First-principles data

Formula, Symmetry, Method, Result
YNiCu2, Cmcm, r2SCAN, nearest-neighbour Ni–Cu distance 2.46 Å; nearest-neighbour Y–Ni distance 2.65 Å
K2AgBaBr5, Cmc21, r2SCAN+rVV10, nearest-neighbour Ag–Br distance 2.61 Å; nearest-neighbour Ba–Br distance 3.16 Å; nearest-neighbour K–Br distance 3.29 Å
Rb3AuHCl, P21/m, r2SCAN+rVV10, nearest-neighbour Rb–H distance 2.83 Å; nearest-neighbour Rb–Cl distance 3.27 Å; nearest-neighbour Rb–Au distance 3.48 Å
Mg3In13, P4/mmm, r2SCAN, closest In–In contact distance 3.25 Å; nearest-neighbour Mg–In distance 3.25 Å
Ca2Zn5Si3, P-4m2, r2SCAN, nearest-neighbour Zn–Si distance 2.43 Å; closest Si–Si contact distance 2.48 Å; closest Zn–Zn contact distance 2.54 Å; nearest-neighbour Ca–Zn distance 3.17 Å
AuGeSe, Pca21, r2SCAN, nearest-neighbour Ge–Se distance 2.47 Å; nearest-neighbour Au–Ge distance 2.57 Å
C14H13AuCl2N4O2, P-1, r2SCAN+rVV10, nearest-neighbour N–H distance 1.01 Å; nearest-neighbour C–H distance 1.08 Å; nearest-neighbour C–O distance 1.23 Å; nearest-neighbour C–N distance 1.33 Å; nearest-neighbour Au–N distance 2.01 Å; nearest-neighbour Au–Cl distance 2.29 Å
BaLaFe2O6, P4/mmm, r2SCAN+U, nearest-neighbour Fe–O distance 1.96 Å; nearest-neighbour La–O distance 2.68 Å; nearest-neighbour Ba–O distance 2.79 Å
Zr2TaIn, P4/mmm, r2SCAN, nearest-neighbour Zr–Ta distance 2.97 Å; nearest-neighbour Zr–In distance 3.09 Å
Cs2NaBiCl6, R-3, r2SCAN+rVV10, nearest-neighbour Bi–Cl distance 2.69 Å; nearest-neighbour Na–Cl distance 2.70 Å; nearest-neighbour Cs–Cl distance 3.65 Å
LaPd2Al2, I4/mmm, r2SCAN, nearest-neighbour Pd–Al distance 2.51 Å; nearest-neighbour La–Pd distance 3.38 Å
Cs3PtO4, I4/mmm, r2SCAN, nearest-neighbour Pt–O distance 1.89 Å; nearest-neighbour Cs–O distance 2.96 Å
EuRuGe, P4/nmm, r2SCAN, nearest-neighbour Ru–Ge distance 2.49 Å; nearest-neighbour Eu–Ru distance 3.07 Å
C3H6NNaO4, P21/c, r2SCAN+rVV10, nearest-neighbour O–H distance 0.98 Å; nearest-neighbour C–H distance 1.09 Å; nearest-neighbour C–O distance 1.26 Å; nearest-neighbour C–N distance 1.28 Å; nearest-neighbour Na–O distance 2.35 Å
AgSn4Se5, I4/m, r2SCAN+rVV10, nearest-neighbour Ag–Se distance 2.91 Å; nearest-neighbour Sn–Se distance 2.91 Å
TiRhGa, P63/mmc, r2SCAN, nearest-neighbour Rh–Ga distance 2.52 Å; closest Ti–Ti contact distance 2.64 Å